Simulation summary

According to DFT-r2SCAN, CeCu2Sn2 [I4/mmm, tetragonal] has a computed VBM–CBM gap of 0.00 eV. According to MS2, In2GaP2As [Immm, orthorhombic] (at a pressure of 15 GPa) has a density of states N(E) averaged over approximately EF ± 0.2 eV of 0.428 states/eV per atom. According to PET-OMAD-S (machine-learned potential), Mg4ZnS5 [R3m, rhombohedral] has a formation energy of -1.29 eV atom⁻¹. According to PET-OMAD-S+D3(BJ) (machine-learned potential), C28H16S2 [P21/c] (at 6 GPa) has a lowest q = 0 optical phonon frequency ν_opt (minus sign if imaginary) of 39.37 cm-1.